PBEsol predicts that Fe13Si3 in Pm-3m has a D_calc of 7.896 g/cm^3, a mean NN distance of 2.399 Å, a cell length a of 5.544 Å and an average of the 8 shortest interatomic distances from the Si site of 2.399 Å.

PBEsol gives Fe2CoNi in Pmma (+2% biaxial strain parallel to (010)) a cell length a of 5.057 Å, a cell length b of 3.392 Å, a unit-cell edge length c of 10.13 Å, a D_calc of 8.765 g/cm^3, a mean NN distance of 2.458 Å and a smallest first-neighbour distance of iron of 2.455 Å.

TPSS predicts that chalcopyrite copper gallium telluride has a calculated min. direct gap of 0.317 eV. Measurements on it find a band gap of 1.24 eV (chalcopyrite, direct).

MACE-MPA-0+D3(BJ) (machine-learned potential) gives BaSrZr2O6 in Cmmm a V/N of 15 A^3/atom.